{"compound": "MoW2TaSe8", "space_group": "Pmm2", "method": "PBE+D3(BJ)", "heat of formation [eV atom⁻¹]": -0.6}
{"compound": "L12 Ni3Mn", "space_group": "Pm-3m", "method": "PBEsol", "heat of formation [eV atom⁻¹]": -0.1}
{"compound": "Nb4TaHfN6", "space_group": "Pm", "method": "PET-OMAD-S (machine-learned potential)", "heat of formation [eV atom⁻¹]": -1.4}
{"compound": "Ti2BaCaO6", "space_group": "P4/mmm", "method": "SevenNet-l3i5+D3(BJ) (machine-learned potential)", "heat of formation [eV atom⁻¹]": -3.2}
{"compound": "AlIn5Sb2As4", "space_group": "Pmm2", "method": "optB88-vdW", "heat of formation [eV atom⁻¹]": -0.2}
{"compound": "SiTeO4", "space_group": "Cmmm", "method": "MACE-MPA-0 (machine-learned potential)", "heat of formation [eV atom⁻¹]": -1.7}
{"compound": "Ga2SbCl", "space_group": "P-6m2", "method": "rev-vdW-DF2", "heat of formation [eV atom⁻¹]": -0.3}
{"compound": "TiHfN2", "space_group": "P-6m2", "method": "PBE", "heat of formation [eV atom⁻¹]": -1.5}
{"compound": "InBSF4", "space_group": "F-43m", "method": "SevenNet-0 (machine-learned potential)", "heat of formation [eV atom⁻¹]": -1.8}
{"compound": "SnWS4", "space_group": "P-6m2", "method": "optB88-vdW", "remark": "doubtful: it includes the strain energy of another functional's geometry", "heat of formation [eV atom⁻¹]": -0.5}
{"compound": "Pd2CoFe3", "space_group": "P3m1", "method": "PET-OMat-S (machine-learned potential)", "heat of formation [eV atom⁻¹]": 0.1}
{"compound": "AlCuCl2Br2", "space_group": "Cm", "method": "PBE+D3(BJ)", "heat of formation [eV atom⁻¹]": -1.0}
{"compound": "MoCuKN2", "space_group": "P-4m2", "method": "WC", "remark": "doubtful: it includes the strain energy of another functional's geometry", "heat of formation [eV atom⁻¹]": 0.0}
{"compound": "CsPbF3 (cesium lead fluoride)", "space_group": "Amm2", "method": "SevenNet-0 (machine-learned potential)", "heat of formation [eV atom⁻¹]": -2.5}
{"compound": "AlGa2Sb2As", "space_group": "P3m1", "method": "WC", "remark": "doubtful: it includes the strain energy of another functional's geometry", "heat of formation [eV atom⁻¹]": -0.2}
{"compound": "Al2S2Se", "space_group": "P-3m1", "method": "PBE+D3(BJ)", "heat of formation [eV atom⁻¹]": -0.8}
{"compound": "PdCoMo2Si2", "space_group": "R-3m", "method": "PBE", "remark": "doubtful: it includes the strain energy of another functional's geometry", "heat of formation [eV atom⁻¹]": 0.3}
{"compound": "Nb2SnPb3O9", "space_group": "P4/mmm", "method": "PBEsol", "heat of formation [eV atom⁻¹]": -1.9}
{"compound": "SnReS4", "system": "sheet", "method": "PET-OMat-S (machine-learned potential)", "heat of formation [eV atom⁻¹]": -0.2}
{"compound": "SiSn", "space_group": "R-3m", "method": "PBEsol", "remark": "doubtful: it includes the strain energy of another functional's geometry", "heat of formation [eV atom⁻¹]": 0.2}
{"compound": "CuBiSe2", "space_group": "R3m", "method": "PET-MAD-S 1.6 (machine-learned potential)", "heat of formation [eV atom⁻¹]": -0.1, "lab value": "CuBiSe2 (phase not stated): formation enthalpy -105.9 kJ/mol (298 K, EMF)"}
{"compound": "ScGaCu2Se4", "space_group": "I-4", "method": "PBEsol", "heat of formation [eV atom⁻¹]": -0.7}
{"compound": "Ni21B6Ge2", "space_group": "Fm-3m", "method": "PBE", "heat of formation [eV atom⁻¹]": -0.3}
{"compound": "ZrSi2O6", "space_group": "C2", "method": "PBEsol", "heat of formation [eV atom⁻¹]": -3.0}